Computed values

compound; system; theory; remark; result
clean (110) surface of GaAs; "surface As atom (bonded to H and 3 Ga; 0.4 Å below the adsorbate-free surface's top heavy atom) beside the adsorbed product of the step H2O → OH* + H* (H2O dissociates at a bond to H), adsorption density 0.74 nm⁻²"; PBEsol ΔSCF on r²SCAN+rVV10 geometries; "its lab check passed, but had no case like this; the product may have lower forms"; As 3d5/2 binding energy shift relative to the substrate peak 0.51 eV
Mn-doped 4H-SiC (P6₃mc, 1.3×10²¹ cm⁻³, 2.78% of Si sites substituted); neutral dopant in a periodic supercell, quasi-cubic site with 4 C neighbors, undoped r2SCAN lattice parameters, 3m site symmetry, without SOC; HSE06 on r²SCAN geometries; not checked against measurements; calculated band gap of the pristine host 3.137 eV
CF₂C(O)CC(CF₂)O on the Al/Cu-terminated η2-CuAl(001) surface, with a the longest and b the shortest cell axis; -; RPBE//rev-vdW-DF2; the same calculation in rev-vdW-DF2 missed its lab check; formation energy (gas-phase reference states: H₂O, CH₄, HF, H₂) 10.82 eV
interstitial O₂ in amorphous In-Ga-O (In:Ga = 3:1); -; DD-PBE0; "a learned potential made the glass; not checked against measurements, and a related check on crystals missed"; std. dev. over void-side sites of the effective correlation energy U 0.39 eV